With r2SCAN, we obtain for Cr2RhN (space group R3m) a ΔHf of -0.19 eV per atom.